First-principles data

reaction Ru(Me-amd)2(CO)2(g) + HCHO(g) → Ru(s) + 2 C2H2(g) + 4 HCN(g) + 3 CO(g) + 6 H2(g), Me-amd: N,N'-dimethylacetamidinate / ωB97M-V with measured sublimation enthalpies (remark: this method missed its lab check) / reaction enthalpy at 298 K: 10.93 eV